interstitial H in a non-crystalline In-Ga-Zn mixed oxide (In:Ga:Zn = 5:1:6 by moles of metal) / DD-PBE0 + transition-state theory with r2SCAN prefactors (remark: a learned potential made the glass; the activation energy is too high, to judge by measurements) / standard deviation among samples of the activation energy of the defect diffusivity D, charge +1, 100 to 400 °C: 0.13 eV
interstitial H in amorphous InGaZnO4 of low density (4.75 g/cm³) / r2SCAN + transition-state theory (remark: a learned potential made the glass; the activation energy is too high, to judge by measurements) / standard deviation among samples of the activation energy of the defect diffusivity D, charge +1, 100 to 400 °C: 0.24 eV